Simulation summary

TaSe2, sheet, -1.2% biaxial strain in its plane by PBE+SOC -> work function 5.32 eV
ordered MoS0.25Se1.25Te0.5 (P3m1) by DFT-LDA -> calculated band gap 0.26 eV
ordered Mg0.5Zn0.5O (R3m), (0001) in-plane biaxial strain of -1.2% by rigid-ion Morse (force field) -> volume 11.7 Å³ per atom
2H-tin(IV) sulfide, [1-100], [0001] shear strain component = +1.8% by PBE0 -> calculated band gap 2.81 eV; vs measured: unstrained SnS2 (P-3m1): band gap 2.2 eV (298 K, direct)